[r2SCAN] Ti₄TaTe₄ [No. 87]: bulk modulus B0 = 48 GPa
[r2SCAN] Mo₂B₉P₁₃ [No. 160]: bulk modulus B0 = 164 GPa
[r2SCAN] ScZr₂Au₂ [No. 139]: bulk modulus B0 = 121 GPa
[r2SCAN] BaCaFeCu3As4 [Cmmm]: bulk modulus B0 = 67 GPa
[r2SCAN] Sr₂PtO₄ [No. 142]: bulk modulus B0 = 136 GPa
[r²SCAN+rVV10] GeS₂ [No. 217]: bulk modulus B0 = 20 GPa; vs experimental value: GeS2 (amorphous): bulk modulus = 13.5 GPa
[r2SCAN] Mg2Pd6B [Fm-3m]: bulk modulus B0 = 152 GPa
[r2SCAN] Ni₆Cd₂TlSn₂ [No. 164]: bulk modulus B0 = 80 GPa
[r²SCAN+rVV10] Rb₃AsSe₃ [No. 198]: bulk modulus B0 = 15 GPa
[LDA] In₂WO₆ [No. 136]: bulk modulus B0 = 201 GPa
[r²SCAN+rVV10] In₇Te₈I₅ [No. 1]: bulk modulus B0 = 17 GPa
[r2SCAN] Co₂NiGe₃ [No. 12]: bulk modulus B0 = 163 GPa
[r²SCAN+rVV10] CsCaAlTe₃ [No. 63]: bulk modulus B0 = 18 GPa
[r2SCAN] Fe₃RhPtGa [No. 44]: bulk modulus B0 = 199 GPa
[r²SCAN+rVV10] Ba₄Te₃ [No. 221]: bulk modulus B0 = 26 GPa
[r²SCAN+U] MgMnMo3O8 [P63mc]: bulk modulus B0 = 168 GPa
[r²SCAN+U+rVV10] Y₂V₂Si₃O₁₂ [No. 122]: bulk modulus B0 = 157 GPa
[r²SCAN+rVV10] CdRh₂Se₄ [No. 227]: bulk modulus B0 = 96 GPa
[r²SCAN+rVV10] VMnP [No. 62]: bulk modulus B0 = 189 GPa
[r2SCAN] LaNbNi₂Si₂ [No. 187]: bulk modulus B0 = 137 GPa
[r²SCAN+rVV10] TaGe₂ [No. 180]: bulk modulus B0 = 168 GPa
[r²SCAN+rVV10] Y4C7 [P21/c]: bulk modulus B0 = 124 GPa
[r²SCAN+rVV10] Ca₅Cd₂O₇ [No. 166]: bulk modulus B0 = 129 GPa
[r2SCAN] CuMg(SO₄)F [No. 2]: bulk modulus B0 = 65 GPa